Calculated properties

crystal, symmetry, case, functional, result
A15 V3Si, #223, -, r2SCAN, density of states within about 0.2 eV of the Fermi level 1.442 states/eV per atom
B2AlPSb2, #119, -, PBEsol, density of states within about 0.2 eV of the Fermi level 0.267 states/eV per atom
Tc, Fm-3m, -, LDA (VWN)+SOC, density of states within about 0.2 eV of the Fermi level 1.079 states/eV per atom; mean Fermi velocity 7.021 10⁵ m/s
Ti2CSn MAX phase, -, -, PBEsol, density of states within about 0.2 eV of the Fermi level 0.452 states/eV per atom
Heusler ScNi2Sn, -, -, r2SCAN, density of states within about 0.2 eV of the Fermi level 0.600 states/eV per atom; mean Fermi velocity 3.914 10⁵ m/s
Zr4Al2CN, #164, cell parameters taken from Ti4Al2CN, PBEsol, density of states within about 0.2 eV of the Fermi level 0.490 states/eV per atom
B2 CoAl, #221, -, optB86b-vdW, "density of states within about 0.2 eV of the Fermi level 0.416 states/eV per atom; Drude plasma energy (mean over directions) 3.999 eV; resistivity times mean free path, ρλ (mean over directions) 17.14 10⁻¹⁶ Ω m²"
rock-salt TiC, Fm-3m, at 6 GPa, AM05, "density of states within about 0.2 eV of the Fermi level 0.149 states/eV per atom; Drude plasma energy (mean over directions) 3.584 eV; resistivity times mean free path, ρλ (mean over directions) 23.60 10⁻¹⁶ Ω m²"